Task: estimate the PET-OMAD-S (machine-learned potential) result for beta-Nb2N.
Answer: volume 13.2 Å³ per atom

Task: estimate the PBE result for GaAl2Sb3 (No. 156).
Answer: volume 30.2 Å³ per atom